First-principles data

* Si (silicon), Hf in an interstitial position, charge +2, spin 1, about C3v symmetry, nucleus: Si with 4 Si at 2.35 to 2.52 Å and 1 Hf at 2.78 Å, 2.78 Å from the atom with the most spin, mean of 3 alike: r2SCAN on HSE06 geometries (remark: the ground state is unsure) net spin on the atom (in its Voronoi cell) 0.082 electrons